First-principles data

Os on Al's site in wurtzite AlN (P63mc) (charge -1, spin 1, about C3v symmetry, nucleus: N with 3 Al at 1.87 Å and 1 Os at 2.17 Å, 2.17 Å from the atom with the most spin) was studied in DD-PBE0 on HSE06 geometries, where its isotropic ¹⁴N hyperfine coupling a equals -1.07 MHz, its axial ¹⁴N hyperfine coupling b (A∥ = a + 2b) equals -0.47 MHz, its quadrupole coupling eQVzz/h of ¹⁴N equals 1.94 MHz and its net spin on the atom (in its Voronoi cell) equals 0.028 electrons. Within DD-PBE0 on HSE06 geometries, the Zr_Hf–Ca_Hf complex in baddeleyite-type hafnia (charge -1, spin 1/2, about C1 symmetry, nucleus: Hf with 7 O at 2.03 to 2.27 Å, 3.99 Å from the atom with the most spin) (remark: this charge is never the stable one) is found to have a net spin on the atom (in its Voronoi cell) of 0.006 electrons. Within RPBE//rev-vdW-DF2, the elementary step Ni(CO)* → CO* + Ni* on an Si-terminated NiSi2(111) slab carrying 10.4 preadsorbed Si per nm² (1.15 nm² cell) (remark: this method puts whole depositions too far uphill) is found to have a reaction energy (each species adsorbed separately) of 1.10 eV. Zr on Si's site next to Zr on Si's site in α-quartz SiO2 (P3221) (charge -1, spin 1/2, about C1 symmetry, nucleus: Zr with 4 O at 1.97 to 1.99 Å, part of the defect and with the most spin) was studied in PBEsol on HSE06 geometries (remark: a lower, rearranged state exists), where its net spin on the atom (in its Voronoi cell) equals 0.393 electrons. Within HSE06-D3(BJ)//r2SCAN+rVV10, the etch step CCl4(g) → CCl3 (on 2 Mg) + Cl (on 2 Mg), where the CCl3 is held only through its Cl, with no bond from its C to the surface (CCl4 breaking its C-Cl bond) on unpassivated MgO(100) surface (1.41 nm² cell) (remark: the saddle may be that of another motion) is found to have a calculated gap of the thin slab with its surface states (at the transition state) of 1.67 eV. Within r2SCAN+rVV10, the reaction OH* + AcOH → OAc* + H2O (surface group's replacement) on hydroxylated β-Ga2O3(010) with a terminal-OH coverage of 5.8 per nm² and a bridging-OH coverage of 5.8 per nm² (1.37 nm² cell) is found to have a length of the new Ga-O bond in the product of 2.09 Å. An O atom (bonded to 1 In and 2 Ga; 2.50 Å from the defect) at an O vacancy (charge +2; the missing O was bonded to 3 Ga; nearest metals Ga at 1.8 Å, Ga at 2.1 Å, Ga at 2.8 Å, In at 3.1 Å and Ga at 3.5 Å) in amorphous indium-gallium oxide (1:2 In:Ga) was studied in HSE06 on r2SCAN geometries (remark: such values missed their lab check; a learned potential made the glass), where its quadrupole coupling C_Q of ¹⁷O equals 3.70 MHz. Within transition-state theory with Eckart tunneling on ωB97M-V//ωB97X-D3(BJ), the gas-phase silylation MgCp2 + SiH4 → Mg(SiH3)Cp + CpH (remark: not checked against measurements) is found to have a log10 of the reaction probability per collision (100 °C, high-pressure limit) of -25.4, a log10 of the reaction probability per collision (200 °C, high-pressure limit) of -20.6, a log10 of the reaction probability per collision (300 °C, high-pressure limit) of -17.5 and a log10 of the reaction probability per collision (400 °C, high-pressure limit) of -15.3.